DFT results

MgO₃Zn₂ (P3̄m1), (112̄0) slab, 9.0 Å thick film | rigid-ion Morse (force field) | surface energy γ: 1.96 J m-2
MnPt₃Sb₈ (R3̄), (0001) slab, 7.4 Å thick film | DFT-PBEsol (remark: not the ground state) | average DOS within approximately ±0.2 eV of the Fermi level: 0.587 states/eV per atom | near-EF spin polarization: -11.18 % | maximum local spin moment: 2.375 μB
AsGa₄P₃ (Cc), Ga_P⁰ center (site 1 of 3), 32-atom host supercell | DFT-r2SCAN | calculated widest DOS gap near the Fermi level EF: 0.400 eV | calculated gap between the highest occupied and lowest unoccupied levels: 0.000 eV [lab value: GaP0.75As0.25 (alloy, F-43m): band gap = 2.12 eV (300 K, indirect, single-crystal epitaxial film, optical measurement)]
GaSnTi₄ (P6̄m2), (112̄0) slab, 4.6 Å thick film | DFT-r2SCAN | work function Φ: 4.27 eV
Mo₅Ta (P3̄m1) | EAM (force field) | C44: 117.0 GPa | Poisson's ratio (Voigt–Reuss–Hill average): 0.307 | polycrystalline longitudinal sound velocity: 5.980 km/s | aggregate shear-wave velocity VS: 3.153 km/s | Debye temperature derived from elastic moduli: 417.1 K
Al₄AsP₂Sb (P3m1), (112̄0) slab, 10.0 Å thick film | PBEsol+D3(BJ) | electron affinity χ: 3.97 eV
InTaO₄ (indium tantalate) (C2/m), (001) slab, 19.9 Å thick film | DFT-r2SCAN | electron affinity χ: 5.52 eV
Nb₃S₈Ta₃ (Pm) | DFT-r2SCAN | E_form: -1.23 eV/atom
Pd₄PtRh (C2/m), (001) slab, 8.4 Å thick film | HSE12 | average DOS within approximately ±0.2 eV of the Fermi level: 0.678 states/eV per atom
Sc5In2Al (I4/mmm), neutral In vacancy, 32-atom cell, from the pure elements | SevenNet-l3i5 (machine-learned potential) | E_form: 1.48 eV
La2Pt3PdSn2 (P3m1), (11-20) surface, 9.2 Å film | DFT-HSE06 | calculated Eg: 0.00 eV
LiRhSe2 (P-3m1), (10-10) surface, 6.5 Å film | DFT-HSE06 | calculated Eg: 0.72 eV
Au₃Sb₂, (0001) thin film, ≈8 Å thick, Au → Cu substitution at the outermost Au sites | DFT-PBEsol | average distance from each atom to its closest neighbor: 2.599 Å | vertical height h between the lowest and highest atoms: 5.932 Å | nearest-neighbor distance between a substituted site and the rest of the film: 2.540 Å
AlNb₅W₄ (P4/mmm), (101) slab, 12.7 Å thick film | DFT-PBEsol | average DOS within approximately ±0.2 eV of the Fermi level: 0.830 states/eV per atom
Au₂InZr₃ (P4/mmm), Ti_Zr center (next to 4 Au, 4 In and 4 Zr), substitution level 1/12 | DFT-HSE06 | substitutional energy: 0.50 eV
FMnSe (P3m1), two-dimensional structure, 4 ML | LDA+U (remark: doubtful) | work function Φ: 5.98 eV
Nb3Ir (Pm-3n), Rh substituting for Nb, 1 in 24 | DFT-r2SCAN | a: 5.135 Å | mean dopant-site bond length (CN = 14): 2.972 Å | relative change in volume per atom: -0.899 %
Fe2Pt9Au (P4/mmm), Ni substituting for Pt (site 3 of 4), 1 in 36 | DFT-PBEsol | substitutional energy: 0.02 eV
MgPt₂Ti₂ (P4/mbm), (100) slab, 3.8 Å thick film | DFT-r2SCAN | average distance from each atom to its closest neighbor: 2.492 Å | separation of the film's two opposite outermost atomic planes: 2.229 Å | closest atom–atom distance: 2.396 Å
InSb-IV (Cmcm), V substituting for In (site 2 of 2), 1 in 12 | DFT-r2SCAN (remark: doubtful: it includes the strain energy of another functional's geometry) | substitutional energy: 0.59 eV
CoSn₂ (cobalt distannide) (I4/mcm) | AM05 | average DOS within approximately ±0.4 eV of the Fermi level: 0.556 states/eV per atom
B2 thorium monoselenide, (110) slab, 5.1 Å thick film | r2SCAN+SOC (remark: doubtful) | average DOS within approximately ±0.2 eV of the Fermi level: 0.953 states/eV per atom
Sc₂SnZn₂ (P4/mbm), Sc_Zn⁰ center, 30-site supercell, all Δμ = 0 relative to the elemental phases | r2SCAN+SOC (remark: doubtful: it includes the strain energy of another functional's geometry) | E_form: 1.84 eV
tetragonal silver tantalate, (101) slab, 8.0 Å thick film | DFT-r2SCAN | surface energy γ: 0.98 J m-2
Ge₃Si₂Sn (Pmm2), Ga_Sn center (site 2 of 2), substitution level 1/8 | PET-OMat-S (machine-learned potential) | substitutional energy: -0.23 eV
Al8Sb3P5 (C2) | DFT-r2SCAN | electron band mass: 0.41 m_e
H₄K₂Pt (P4₂/mnm), (100) slab, 11.1 Å thick film | DFT-HSE06 | electron affinity χ: 1.34 eV
Hf₅MgN₆ (C2/m), (010) slab, 4.7 Å thick film | DFT-PBEsol | surface energy γ: 3.62 J m-2
Al2Ga6TeS5Se2 (Cm) | rev-vdW-DF2 | mixing energy relative to AlGa₃Te₃Se and AlGa₃S₃Se in the P3m1 structure: 14.74 meV per atom
B₄La₂MnRh₄ (C2/m) | DFT-r2SCAN | calculated Eg: 0.00 eV
CdHgSe₃Zn (Cm), (010) slab, 4.2 Å thick film | HISS | calculated Eg: 2.91 eV
CaSn₂ (R3̄m), (112̄0) slab, 11.1 Å thick film | DFT (LDA) | average DOS within approximately ±0.2 eV of the Fermi level: 0.690 states/eV per atom